Simulation summary

Compound & Space group & Functional & Volume [Å³/atom] \\
\hline
FeRhO3 & R3c & r2SCAN+U & 10.4 \\